Simulation summary

At the r2SCAN+rVV10 level, the reaction O-H* + AlMe3 → O-AlMe2* + CH4 (first ligand exchange) on hydroxylated bixbyite Y2O3(111) (3.1 bridging OH nm⁻²) (1.94 nm² cell) (remark: not checked against measurements) shows a reactant adsorption energy (negative if bound) of -2.79 eV, an E(separated products) − E(separated reactants) of -2.05 eV, an E(separated products, best site found) − E(separated reactants) of -2.76 eV, a reaction energy ΔE, separated reactants → adsorbed products (before desorption) of -2.24 eV and a ΔE_des of the gaseous product of 0.19 eV.